Calculated properties

monoclinic LiBe₂BO₄ (space group Pc, no. 7) (temperature: 300) was studied in r2SCAN, where its lattice thermal conductivity along the c axis at room temperature (BTE, r2SCAN) equals 81.06 W/m-K.